At the r2SCAN+rVV10 level, Ta substituting for Cr in FrCrN2 (Fd-3m) (1 in 8) shows a substitution energy of -1.6 eV.
According to PET-OMat-S (machine-learned potential), In at the B position in BaBiBS4 (P-1) (1 in every 6 substituted) has a substitution energy of 1.0 eV.
At the r2SCAN level, Ge substituting for C (site 1 of 2) in Na2Ca2C3O9 (Amm2) (1 in 6) shows a substitution energy of 1.7 eV.
According to SevenNet-l3i5 (machine-learned potential), B at the O position in SrLa2AlO (P2/m) (1 in every 6 substituted) has a substitution energy of 7.0 eV.
At the r2SCAN+rVV10 level, Sb at the vanadium position (4-fold site) in Sc2VO5 (I-4) (1 in every 5 substituted) (remark: doubtful: it includes the strain energy of another functional's geometry) shows a substitution energy of 4.4 eV.
At the r2SCAN+SOC level, Cl at the S position (site 2 of 2) in Y4AgSeS2 (P2/m) (1 in every 8 substituted) (remark: doubtful: it includes the strain energy of another functional's geometry) shows a substitution energy of 1.7 eV.
According to HSE06, Re at the In position in ε-In2S3 (1 in every 12 substituted) (remark: doubtful: it includes the strain energy of another functional's geometry) has a substitution energy of 2.2 eV.
At the r2SCAN level, Ir at the Ru position in BaRuIn3 (R-3m) (1 in every 7 substituted) shows a substitution energy of -0.3 eV.
At the PBEsol level, Pt at the vanadium position in Mg3V2O8 (Cmce) (1 in every 4 substituted) (remark: doubtful: the cell isn't fully relaxed) shows a substitution energy of 10.5 eV.
At the PET-OMAD-S (machine-learned potential) level, Cd substituting for Ga in TlSe-type InGaSe2 (I4/mcm) (1 in 8) shows a substitution energy of 0.4 eV.
According to r2SCAN, Hg at the In position in La3Rh2In3 (P31m) (1 in every 9 substituted) has a substitution energy of 0.0 eV.
At the r2SCAN+D3(BJ) level, Be at the Ga position in beta-GaSe (1 in every 16 substituted) shows a substitution energy of 0.8 eV.
At the r2SCAN level, Nb at the vanadium position in V2NAs (P63/mmc) (1 in every 16 substituted) shows a substitution energy of 0.2 eV.
At the PBEsol level, Ni at the Cr position in Cu2Cr3TaS8 (R-3m) (1 in every 6 substituted) (remark: not the ground state) shows a substitution energy of 1.1 eV.
According to SevenNet-0 (machine-learned potential), Sb at the Te position in AgBiTe2 (R-3m) (1 in every 14 substituted) has a substitution energy of 0.5 eV.
At the r2SCAN level, Se at the O position (2-fold site) in IrCu2O5 (C2/c) (1 in every 30 substituted) shows a substitution energy of 3.2 eV.